Q: What does PET-OMAD-S (machine-learned potential) give for the W_Lu defect (13-fold site) in Lu₈Te (P6̄2m, #189) (1 in 24)?
A: The substitution energy is 2.17 eV.

Task: estimate the WC result for the (112̄0) surface of CoMn (P6̄m2, #187) (4.9 Å film) (remark: doubtful).
Answer: mean density of states in a window of roughly ±0.2 eV centred on E_F 1.934 states/eV per atom

Q: What does GGA-PBE give for the (001) surface of InTa₄Te₄Se₄ (F4̄3m, #216) (16.8 Å film)?
A: The work function is 4.62 eV.

Q: What does PET-OMat-S (machine-learned potential) give for the Se_S (q = 0) defect (site 2 of 3) in Zn₅S₃Se₂ (Cm, #8) (30-atom cell, from the pure elements)?
A: The energy of formation is 0.22 eV.

Q: What does PET-OMat-S (machine-learned potential) give for the Ga_Ti defect in TiS₂ (I4₁/amd, #141) (1 in 8)?
A: The substitution energy is 3.43 eV.

Task: estimate the GGA-PBE result for the (10-11) surface of hexagonal GeSb2Te4 (R-3m) (11.2 Å film) (remark: doubtful).
Answer: mean density of states in a window of roughly ±0.2 eV centred on E_F 0.392 states/eV per atom

Task: estimate the rev-vdW-DF2 result for a freestanding sheet of FeCl₂ (R3̄m, #166) (4 layers).
Answer: work function 5.69 eV

Q: What does TPSS give for the (110) surface of Pb₂SSe (P4/mmm, #123) (12.0 Å film)?
A: The conduction band minimum below the vacuum level is 3.30 eV.

Q: What does GGA-PBE give for the (001) surface of CaZnF4 (I41/a) (8.4 Å film)?
A: The theoretical electronic band gap is 4.98 eV.

Q: What does GGA-PBEsol give for the (001) surface of Ti2HfCN2 (Immm) (13.9 Å film) (remark: doubtful: it includes the strain energy of another functional's geometry)?
A: The E_surf is 2.88 J m-2.

Task: estimate the SCAN result for AlSc₃N₄ (R3̄m, #166) (remark: doubtful: it includes the strain energy of another functional's geometry).
Answer: ΔH_f -1.99 eV per atom

Q: What does GGA-PBE give for the (110) surface of InSb (11.5 Å film)?
A: The conduction band minimum below the vacuum level is 3.90 eV.
Measurements on the (110) surface of InSb (F-43m) find an electron affinity of 4.59 eV (single crystal, (110) face, photoelectric threshold minus gap).